Calculated properties

r2SCAN meta-GGA run on Zr8C5 (R-3m) finished: modulus of rigidity (G) = 101 GPa, modulus of elasticity = 249 GPa
r2SCAN meta-GGA run on RbLi6TaO6(10-11) slab (R-3m) finished: IP = 3.62 eV
rev-vdW-DF2 run on BiInSe3 (R3m) finished: volumetric mass density = 6.83 g/cc, signed distance to the hull of all other phases (positive above) = 0 meV per atom
r2SCAN meta-GGA run on YTh3N (Pm-3m), (100) surface finished: surface energy per unit area = 1.12 J m⁻²
r²SCAN+rVV10 run on Ti3Zn2N(110) slab (P4_132) finished: surface energy per unit area = 2.36 J m⁻²
the study of a magnetic slab (r²SCAN) run on Mn2VGe (F-43m) finished: surface moment enhancement Δm of the element with the largest magnetic moment = 0.24 μB
HSE06+D3 run on chalcopyrite CuGaTe2 finished: mean atomic volume = 26.2 Å³ per atom
the study of adsorption in HSE06+D4 (starting from r²SCAN's structures) run on Ag3Au3In(0001) slab (P6_3/m) finished: H* adsorption energy ΔE_ads (hybrid DFT, HSE06+D4) = 0.06 eV, Cl* adsorption energy ΔE_ads (hybrid DFT, HSE06+D4) = -0.68 eV, hydrogen adsorption energy minus chlorine adsorption energy using HSE06 with the D4 dispersion correction = 0.74 eV
G₀W₀@r²SCAN run on NaVO2F2 (P2_1) finished: offset of the lowest direct bandgap above the fundamental bandgap in one-shot GW before excitonic corrections = 0.65 eV
r2SCAN meta-GGA run on orthorhombic PdSe2 finished: modulus of rigidity (G) = 19 GPa, modulus of elasticity = 49 GPa
r2SCAN meta-GGA run on Ti3SiO(130) slab (Cmcm) finished: adsorption energy E_ads of H at the r2SCAN level = -1.353 eV
DFT-LDA run on ZrNb5C6 (C2/m) finished: compression modulus = 319 GPa